formula & symmetry & method & result \\
\hline
Ag3AsS4 & I-42m & r²SCAN shifted to the HSE06 gap & refractive index at 589 nm (across c) 3.12; refractive index at 589 nm (along c) 3.22 \\
Na2Y2O7B2 & P2_1/c & DFT-HSE06 & calculated band gap 6.2 eV \\